Calculated properties

1. amorphous HfO2 film surface with an areal OH density of 6.7/nm², reaction C6H5FN* + H* → FC6H4NH2 at a full inhibitor layer of FC6H4NH2 (bound by FC6H4NH2 + OH* → C6H5NF* + H2O; 3.3 per nm²), 1.19 nm² cell: transition-state theory on HSE06-D3(BJ)//r2SCAN+rVV10 (remark: r2SCAN+rVV10 missed its lab check on layers' densities and losses; one patch of a glass that a learned potential made; with estimated vibrations) log10 of the net rate per site in s⁻¹, ignoring competing reactions (150 °C) -2.1, log10 of the net rate per site in s⁻¹, ignoring competing reactions (250 °C) 1.7, log10 of the net rate per site in s⁻¹, ignoring competing reactions (350 °C) 4.1, log10 of the net rate per site in s⁻¹, ignoring competing reactions (450 °C) 5.5